First-principles data

| compound | space group | case | functional | remark | surface energy [J/m²] |
|---|---|---|---|---|---|
| Al4PAs3 | Cm, no. 8 | (010) surface, t_film = 10.0 Å | MACE-MPA-0 (machine-learned potential) | - | 0.68 |
| Na2Au | I4/mcm | (100) surface, 14.8 Å film | r2SCAN+SOC | doubtful: it includes the strain energy of another functional's geometry | 0.41 |
| CuSn4 | Ccce | (110) surface, 11.1 Å film | LDA | doubtful: it includes the strain energy of another functional's geometry | 0.60 |
| PtTiSi2 | Pmn21, no. 31 | (100) surface, t_film = 8.1 Å | WC | doubtful: it includes the strain energy of another functional's geometry | 1.26 |
| SnGeSb2Te5 | Cm, no. 8 | (010) surface, t_film = 6.1 Å | PBE | doubtful: it includes the strain energy of another functional's geometry | 0.10 |
| D022 NbPd3 | I4/mmm | (100) surface, 7.8 Å film | PET-OMAD-S (machine-learned potential) | - | 2.20 |
| CoFe2 | Fmmm, no. 69 | (010) surface, t_film = 9.9 Å | AM05 | doubtful: it includes the strain energy of another functional's geometry | 3.00 |
| FeB-type HfSi | Pnma | (001) surface, 10.4 Å film | PET-OMAD-S (machine-learned potential) | - | 2.33 |